DFT-PBEsol gives N2 O12 Si6 Sr3 in P3̄ an electron effective mass of 0.46 m0.

DFT-PBE gives the (001) sulphur surface in Cmmm (15.5 Å slab) an E_vac − EF of 5.9 eV. As measured, S (Fddd) has a work function of 5.4 eV.

DFT-PBE gives Al9 Ba4 Sr1 in R3m an atomic volume of 28 Å^3/atom.

DFT-PBE gives the (101) Pt1 W1 surface in P4/mmm (11.4 Å slab) an average nearest-neighbor distance of 2.708 Å, a film thickness t from the outermost nuclear positions of 9.104 Å and a shortest interatomic distance d_min of 2.675 Å.

rVV10+U gives CaCoSi₂O₆ pyroxene a computed energy band gap of 3.6 eV.

HSE06@PBE gives the (001) Br2 Na4 O1 surface in I4/mmm (21.8 Å slab) a computed energy band gap of 3.8 eV.

DFT-PBE predicts that a film with its surfaces parallel to the (001) planes of zirconium germanate (with a thickness of about 11 Å) has a VBM depth below vacuum of 7.5 eV.

optB86b-vdW predicts that a 2D slab of ordered MoS₀.₅Se₁.₅ in P2₁/m (number of layers: 1) (remark: doubtful) has an electron affinity (EA) of 3.9 eV.

DFT-PBEsol gives the (010) N3 Sc2 Y1 surface in Immm (4.6 Å slab) an electron affinity (EA) of 2.7 eV.

rSCAN gives a neutral native Ga interstitial (Gaᵢ) in ordered Ga₀.₂Al₀.₈P in Imm2 (30 atoms per supercell, pure elements as reference) (remark: doubtful: it includes the strain energy of another functional's geometry) a formation enthalpy of 4.1 eV.

DFT (LDA) predicts that a neutral Cd-on-Sr antisite (CdSr) in Cd1 Na2 Sb2 Sr1 in Pmc2₁ (24 atoms per supercell, pure elements as reference) (remark: doubtful: it includes the strain energy of another functional's geometry) has a formation enthalpy of 3.1 eV.

DFT-r2SCAN gives a 2D slab of Nb2 S5 Se5 W3 in Cm (number of layers: 1) (remark: doubtful: it includes the strain energy of another functional's geometry) a cleaving energy of 0.0 J/m2.